{"compound": "HfSn3S5Se3", "space_group": "Pm", "method": "rVV10", "enthalpy of formation [eV per atom]": -0.67}
{"compound": "ilmenite-type zinc metasilicate", "space_group": "R-3, #148", "system": "point defect Ge_Zn, 1 of 8 replaced", "method": "DFT (PBEsol)", "ΔE_sub [eV]": 2.14}
{"compound": "monoclinic Mg2ZrTiN4", "space_group": "P2/m, #10", "system": "point defect V_N× (next to 3 Mg, 1 Ti and 2 Zr), 48-atom supercell, referenced to the pure elements", "method": "DFT-LDA", "remark": "doubtful: it includes the strain energy of another functional's geometry", "energy of formation [eV]": 3.41}
{"compound": "1T-PdSe2", "space_group": "P-3m1", "system": "(11-20) surface, 5.6 Å film", "method": "DFT (PBEsol)", "average DOS within approximately ±0.2 eV of the Fermi level [states/eV per atom]": 0.327}
{"compound": "orthorhombic Sn2ZnO3", "space_group": "Pmmn, #59", "system": "ultrathin sheet, 1 layer thick", "method": "rVV10", "enthalpy of formation [eV per atom]": -1.25}
{"compound": "orthorhombic Sr4CuNi3Ge2Si2", "space_group": "Fmm2, #42", "method": "r2SCAN meta-GGA", "average distance between Cu and its 4 nearest neighbours [Å]": 2.384}
{"compound": "hexagonal Sc5Ge3", "space_group": "P6_3/mcm, #193", "system": "point defect Au_Sc (8-fold site), 1 of 20 replaced", "method": "DFT (PBEsol)", "ΔE_sub [eV]": 1.36}
{"compound": "LaZnGe2", "space_group": "Cmcm", "method": "DFT (PBEsol)", "calculated E_gap [eV]": 0.00}